Simulation summary

Formula & Symmetry & System & Theory & Remark & me* [mₑ] & experiment \\
\hline
AlGaO₆Sc₂ & No. 148 & 15 GPa & DFT (PBE) & - & 2.62 & - \\
ordered Sn₀.₂Si₀.₈C & No. 160 & - & GFN1-xTB (tight binding) & - & 0.66 & - \\
Ge₄SSe₂Te & No. 6 & - & GLLB-SC & - & 0.25 & - \\
CaSnSe2 & R-3m & - & DFT (PBE) & - & 0.20 & - \\
Mg3Al2N4 & C2/c & +1.2% uniaxial strain along [100] & DFT-LDA & - & 0.28 & - \\
CuAu-ordered Al₀.₅In₀.₅As & - & +0.8% axial strain in the [110] direction & PBEsol+D3 & - & 0.06 & - \\
ordered Si₀.₆₂₅Ge₀.₃₇₅ & No. 215 & +2.4% biaxial (111) strain at constant perpendicular cell length & GLLB-SC & doubtful & 0.33 & - \\
I₃Sb & No. 173 & -2.4% axial strain in the [112̄0] direction & GLLB-SC & - & 0.49 & - \\
La₂LuO₆Y & No. 156 & +1% axial strain in the [112̄0] direction & revPBE & doubtful & 1.77 & - \\
HfO₄Sn & No. 13 & - & mBJ & - & 0.62 & - \\
antifluorite ORb₂ & No. 225 & - & DFT-LDA & - & 0.33 & - \\
CaO₆PbSn₂ & No. 121 & - & r2SCAN meta-GGA & - & 0.39 & - \\
Ge₂O₆Ti & No. 5 & +1.5% axial strain in the [001] direction & optB88-vdW & - & 1.40 & - \\
O₂Si & No. 46 & - & GLLB-SC & - & 0.66 & O2Si (amorphous): electron mass = 0.5 m_e (film, tunnelling effective mass, thermally grown thin oxide, Fowler-Nordheim tunnelling) \\
polar orthorhombic O₂Zr & - & -1.2% (100) biaxial strain & DFT (PBE) & - & 1.27 & - \\
I₆Pb₂Sn & No. 164 & - & rVV10 & - & 0.31 & - \\